rutile SnO2 in P42/mnm, vanadium (V, which isn't a vacancy) on Sn's site, net spin 1 μB at charge +2 and 0 μB at charge +1 / HISS / mass-weighted lattice relaxation ΔQ between the +2 and +1 charge states: 3.98 amu^½ Å / peak atomic displacement for the +2/+1 charge-state pair: 0.28 angstrom
α-cristobalite SiO2(101) with 4.9 single silanols per nm², reaction O-SiH2(NEt2)* + H2O2 → O-SiH2(OOH)* + HNEt2 (co-reactant's ligand exchange; following O-H* + SiH2(NEt2)2 → O-SiH2(NEt2)* + HNEt2; the grafted Si is bonded to one O of the surface), 1.63 nm² cell / HSE06-D3(BJ)//r2SCAN+rVV10 / theoretical thin-slab Eg including surface states prior to reaction: 6.03 eV / pre-reaction HOMO level of the slab relative to E_vac: -6.91 eV / slab LUMO energy relative to vacuum before the reaction step: -0.88 eV
adsorbed SiI4 on Si/Ti-terminated Ti5Si3(0001) / r2SCAN+rVV10//rev-vdW-DF2 (remark: the same calculation in rev-vdW-DF2 missed its lab check; run without spin, with rev-vdW-DF2's change with spin added; the program warned about an electronic state; some starts fell apart, so it may be short-lived) / adsorption energy E_ads (negative = bound): -2.18 eV / E_f [HI(g)/SiH4(g)/H2(g) reference]: -4.94 eV
product complex of the gas-phase reaction Hf(CH3)2Cp2 + Si(NH2)4 → Hf(CH3)2(NH2)Cp + Si(NH2)3(cyclo[CHCHCHCHCH]), singlet; second reactant: a molecular model of an amino group; surface modeled: silicon nitride / ωB97X-D3(BJ) / interatomic distance R(Hf-C) for the bond cleaved during the reaction: 4.30 angstrom / Mayer bond order of the Hf–C bond broken in the reaction: 0.00 / interatomic distance R(Si-N) for the bond cleaved during the reaction: 3.40 angstrom / Mayer bond order of the Si–N bond broken in the reaction: 0.00 / distance between the Hf and N atoms that become bonded in the reaction: 2.08 angstrom / Mayer bond order of the new Hf–N bond made by the reaction: 1.04